Computed values

r2SCAN meta-GGA predicts that dilute B incorporated on the Ge sublattice (BGe) in EuZn2Ge2 in P4/nmm, No. 129 (remark: with a chemical potential of -0.06 eV for the replaced atom) has a heat of solution ΔH_sol from the pure element of 1.32 eV.
r2SCAN meta-GGA predicts that dilute-limit Au incorporation in Cu3SbSe4 in I-42m, No. 121 (remark: it replaces Sb; with a chemical potential of -0.5 eV for the replaced atom) has a heat of solution ΔH_sol from the pure element of 0.30 eV.
r2SCAN meta-GGA gives dilute-limit La incorporation in YMoC2 in Pnma, No. 62 (remark: it replaces Y; with a chemical potential of -1.24 eV for the replaced atom) a heat of solution ΔH_sol from the pure element of -0.04 eV.
r2SCAN meta-GGA gives dilute-limit Cu incorporation in YNi12B6 in R-3m, No. 166 (remark: it replaces Ni; with a chemical potential of -0.29 eV for the replaced atom) a heat of solution ΔH_sol from the pure element of 0.24 eV.
r2SCAN meta-GGA predicts that dilute-limit W incorporation in MoN (molybdenum mononitride) in P63/mmc, No. 194 (remark: it replaces Mo; with a chemical potential of 0.0 eV for the replaced atom) has a heat of solution ΔH_sol from the pure element of 0.17 eV.
r2SCAN meta-GGA predicts that a dilute Zr solute in Li15Pd4 in I-43d (remark: it replaces Li; with a chemical potential of -0.05 eV for the replaced atom) has a heat of solution ΔH_sol from the pure element of 0.25 eV.
r2SCAN meta-GGA gives dilute-limit Mn incorporation in YCuAl in P-62m, No. 189 (remark: it replaces Al; with a chemical potential of -0.97 eV for the replaced atom) a heat of solution ΔH_sol from the pure element of 0.08 eV.
r2SCAN meta-GGA gives dilute-limit Cr incorporation in Ru3IrO8 in Immm, No. 71 (remark: it replaces Ru; with a chemical potential of -1.38 eV for the replaced atom) a heat of solution ΔH_sol from the pure element of -4.31 eV.
r2SCAN meta-GGA gives dilute-limit Cu incorporation in Sr2Bi2Ti2OF2 in I4/mmm, No. 139 (remark: it replaces O; with a chemical potential of -5.67 eV for the replaced atom) a heat of solution ΔH_sol from the pure element of 0.08 eV.
r2SCAN meta-GGA gives a dilute Ru solute in TiAl3 in I4/mmm (remark: it replaces Ti; with a chemical potential of -1.75 eV for the replaced atom) a heat of solution ΔH_sol from the pure element of -1.44 eV.
r2SCAN meta-GGA predicts that dilute-limit Nb incorporation in Ir3Ge7 in Im-3m, No. 229 (remark: it replaces Ge; with a chemical potential of 0.0 eV for the replaced atom) has a heat of solution ΔH_sol from the pure element of 0.16 eV.
r2SCAN meta-GGA gives dilute-limit Se incorporation in Ta3Ni20B6 in Fm-3m, No. 225 (remark: it replaces Ta; with a chemical potential of -1.67 eV for the replaced atom) a heat of solution ΔH_sol from the pure element of 0.38 eV.
r2SCAN meta-GGA predicts that dilute-limit Bi incorporation in post-perovskite calcium iridate (remark: it replaces Ca; with a chemical potential of -5.29 eV for the replaced atom) has a heat of solution ΔH_sol from the pure element of -0.60 eV.
r2SCAN meta-GGA gives a dilute Sb solute in Cr2N in P-31m (remark: it replaces Cr; with a chemical potential of 0.0 eV for the replaced atom) a heat of solution ΔH_sol from the pure element of 4.01 eV.
r2SCAN meta-GGA predicts that dilute-limit Ba incorporation in SrNi2P2 in I4/mmm, No. 139 (remark: it replaces Sr; with a chemical potential of -2.15 eV for the replaced atom) has a heat of solution ΔH_sol from the pure element of -2.04 eV.
r2SCAN meta-GGA predicts that dilute-limit Al incorporation in C15 TiCo2 in Fd-3m, No. 227 (remark: it replaces Ti; with a chemical potential of -0.82 eV for the replaced atom) has a heat of solution ΔH_sol from the pure element of -1.12 eV.
r2SCAN meta-GGA predicts that dilute B incorporated on the Ge sublattice (B_{Ge}) in VGe2 (vanadium digermanide) in P6222, No. 180 (remark: with a chemical potential of 0.0 eV for the replaced atom) has a heat of solution ΔH_sol from the pure element of 1.27 eV.
r2SCAN meta-GGA gives dilute-limit Hf incorporation in Zr3V3C in Fd-3m, No. 227 (remark: it replaces Zr; with a chemical potential of 0.0 eV for the replaced atom) a heat of solution ΔH_sol from the pure element of -0.07 eV.
r2SCAN meta-GGA gives dilute-limit Rh incorporation in CoNi3Si4 in P21/m, No. 11 (remark: it replaces Co; with a chemical potential of -0.64 eV for the replaced atom) a heat of solution ΔH_sol from the pure element of -1.32 eV.
r2SCAN meta-GGA predicts that a dilute Co solute in rock-salt HfN in Fm-3m (remark: it replaces Hf; with a chemical potential of -1.16 eV for the replaced atom) has a heat of solution ΔH_sol from the pure element of 1.69 eV.
r2SCAN meta-GGA gives a dilute Si solute in Ca2Pd5Cu2In in P4/mbm (remark: it replaces Cu; with a chemical potential of -0.03 eV for the replaced atom) a heat of solution ΔH_sol from the pure element of -1.32 eV.
r2SCAN meta-GGA gives dilute-limit Mn incorporation in Zr6CoGa2 in P-62m, No. 189 (remark: it replaces Ga; with a chemical potential of -1.59 eV for the replaced atom) a heat of solution ΔH_sol from the pure element of 0.03 eV.
r2SCAN meta-GGA predicts that dilute-limit W incorporation in Ti3Rh2In3 in P-62m, No. 189 (remark: it replaces Rh; with a chemical potential of -1.35 eV for the replaced atom) has a heat of solution ΔH_sol from the pure element of 1.09 eV.
r2SCAN meta-GGA predicts that dilute-limit Ti incorporation in NbAs (niobium arsenide) in I41md, No. 109 (remark: it replaces Nb; with a chemical potential of -1.35 eV for the replaced atom) has a heat of solution ΔH_sol from the pure element of -1.59 eV.
r2SCAN meta-GGA predicts that dilute-limit V incorporation in Ni2In-type MnPtGa (remark: it replaces Mn; with a chemical potential of -0.53 eV for the replaced atom) has a heat of solution ΔH_sol from the pure element of -0.45 eV.
r2SCAN meta-GGA gives a dilute In solute in Ta2N in P-31m (remark: it replaces Ta; with a chemical potential of -0.39 eV for the replaced atom) a heat of solution ΔH_sol from the pure element of 2.85 eV.
r2SCAN meta-GGA predicts that dilute-limit Al incorporation in NiCu7 in Fm-3m, No. 225 (remark: it replaces Cu; with a chemical potential of 0.0 eV for the replaced atom) has a heat of solution ΔH_sol from the pure element of -1.11 eV.
r2SCAN meta-GGA gives a dilute As solute in A15 V3Si in Pm-3n (remark: it replaces Si; with a chemical potential of -1.87 eV for the replaced atom) a heat of solution ΔH_sol from the pure element of -1.99 eV.
r2SCAN meta-GGA gives dilute-limit Te incorporation in Ti2CN in P4/mmm, No. 123 (remark: it replaces N; with a chemical potential of -2.87 eV for the replaced atom) a heat of solution ΔH_sol from the pure element of 6.21 eV.
r2SCAN meta-GGA predicts that dilute-limit Si incorporation in Ni3B (trinickel boride) in Pnma, No. 62 (remark: it replaces B; with a chemical potential of -0.97 eV for the replaced atom) has a heat of solution ΔH_sol from the pure element of -0.78 eV.
r2SCAN meta-GGA predicts that dilute-limit Sb incorporation in B31 nickel monosilicide (remark: it replaces Si; with a chemical potential of -0.31 eV for the replaced atom) has a heat of solution ΔH_sol from the pure element of 1.35 eV.
r2SCAN+rVV10 predicts that dilute-limit Sb incorporation in 2H graphite (carbon) (remark: it replaces C) has a heat of solution ΔH_sol from the pure element of 8.42 eV, a dissolution enthalpy under solute-saturated conditions of 8.42 eV, a change in volume on solute incorporation of 12.0 Å³ per solute atom and a maximum binding energy between the solute and a neighbouring vacancy of 8.82 eV.